r2SCAN run on O-deficient site (V_O) with 2 H added, close to the a-HfO₂/a-InGaZn₄O₇ interface, in the amorphous InGaZn₄O₇, 1.8 Å away from interface 1 (remark: one site in one model; a lower structure may be missing; its depth differs with its charge; not checked against measurements) finished: Eb relative to 2 free H atoms (positive if bound), at fixed charge q = +2 = 4.94 eV
HISS run on an O vacancy with added 2 H near the interface of amorphous HfO2 on amorphous In2O3, 1.0 Å into the amorphous HfO2 from interface 1 (remark: one site in one model; a lower structure may be missing; the passivant doesn't stay bonded at the defect; not checked against measurements) finished: binding energy against dissociation into 2 free H atoms (positive = bound), at EF = EV of amorphous In₂O₃ = 11.54 eV, energy released on binding 2 free H atoms, for EF at mid-gap of amorphous In₂O₃ = 8.58 eV, binding energy of 2 H relative to free atoms (positive = bound), with the Fermi level at the conduction band minimum of amorphous In₂O₃ = 5.62 eV
r2SCAN run on O-deficient site (V_O) with 2 H added, close to the a-SiO₂/a-InGaZnO₄ interface, in the amorphous InGaZnO₄, 3.3 Å away from interface 1 (remark: one site in one model; includes a wider rearrangement of the stack; a lower structure may be missing; not checked against measurements) finished: Eb relative to 2 free H atoms (positive if bound), at fixed charge q = +2 = 5.01 eV
HSE06 run on O-deficient site (V_O) with 2 H added, close to the a-HfO₂/a-InGa₃Zn₂O₈ interface, in the amorphous InGa₃Zn₂O₈, 6.3 Å away from interface 1 (remark: one site in one model; a nearby site is lower; a lower state of another sort isn't counted; a lower structure may be missing; the passivant doesn't stay bonded at the defect; the defect moves or rebonds away from this site; includes a wider rearrangement of the stack; not checked against measurements) finished: binding energy against dissociation into 2 free H atoms (positive = bound), at EF = EV of amorphous InGa₃Zn₂O₈ = 11.27 eV, energy released on binding 2 free H atoms, for EF at mid-gap of amorphous InGa₃Zn₂O₈ = 8.41 eV
HISS run on O-deficient site (V_O) with 2 H added, close to the a-Al₂O₃/a-InGa₃Zn₂O₈ interface, in the amorphous Al₂O₃, 0.4 Å away from interface 2 (remark: one site in one model; includes a wider rearrangement of the stack; a lower structure may be missing; not checked against measurements) finished: Eb relative to 2 free H atoms (positive if bound), at fixed charge q = +2 = 4.64 eV, binding energy of 2 H relative to free atoms (positive = bound), with the Fermi level at the conduction band minimum of amorphous InGa₃Zn₂O₈ = 4.64 eV